DFT results

Sr3In4Pb [Cmcm] by r2SCAN+rVV10 => calculated band gap 0.00 eV
PtAgBi2 (10-10) [P-3m1] by r2SCAN => work function 4.19 eV
Bi24PtSb7S48 [P1], (2-12) surface by r2SCAN+rVV10 => surface energy 0.36 J/m2
K2NaGaP2 [Ibam] by derived from HSE06, and from the study of doping limits (r2SCAN+rVV10, against HSE06's band edges) => span between the two doping limits 1.83 eV
Lu3Al5O12 [Ia-3d], start: r²SCAN by G0W0 from r2SCAN => least direct gap by G0W0 from r2SCAN 7.74 eV, excess of the least direct gap over the band gap by G0W0 from r2SCAN 0.03 eV [measured: band gap 7.0 eV (garnet)]
NASICON-type Na4Hf2Si3O12 by r2SCAN => calculated least direct gap 5.06 eV
Hf2Zr2N3 (101) [C2/m] by r2SCAN => surface energy 1.74 J/m2
YMnGa [Pnma] by r2SCAN => formation energy -0.51 eV/atom
Ca2PtO4 (201) [Cmmm] by r2SCAN => ionization potential 4.17 eV
Zr3SnN2 [P63/mmc] by r2SCAN => formation energy -1.46 eV/atom
C15 CaNi2 [Fd-3m] by r2SCAN => density 5.80 g/cm³, energy above competing phases -4 meV/atom, cohesive energy 3.92 eV/atom, states at Fermi level 0.74 per eV per atom
antiperovskite Co3InN (211) by r2SCAN => surface energy 1.64 J/m2